CuBSeS (space group I212121); DFT-r2SCAN; volumetric mass density 5.00 g cm⁻³; energy above the convex hull of competing phases 37 meV per atom; E_coh 4.20 eV/atom
Nb3TeCl7 (space group P3m1); r2SCAN+rVV10; volumetric mass density 3.98 g cm⁻³; energy above the convex hull of competing phases 14 meV per atom; E_coh 4.44 eV/atom